{"compound": "(2,4-dimethylpentadienyl)(ethylcyclopentadienyl)ruthenium adsorbed on hydroxylated anatase TiO2(001), with 4.7 terminal OH per nm²", "system": "molecular adsorption, coverage 0.78 nm⁻²", "method": "r2SCAN+rVV10", "remark": "the real surface's reconstruction is left out", "shortest Ru-H bond length between adsorbate and surface [Å]": 2.30, "largest change in ruthenium-carbon bond length on adsorption [Å]": 0.060}
{"compound": "InGaZnO4 in the R3m structure with 11.1% Nb occupancy of the In positions (dopant density 1.4×10²¹ cm⁻³)", "system": "non-SOC calculation, crystal with distinct Ga and Zn layers, ordered array of charge-neutral dopants, local symmetry C_s, undoped lattice constants from r2SCAN", "method": "DFT-r2SCAN", "remark": "not checked against measurements; another form is close in energy, and other methods may prefer it", "magnetic moment per dopant atom [μB]": 1, "local magnetic moment of Nb [μB]": 0.77, "spin moment on the atoms adjacent to Nb [μB]": -0.01}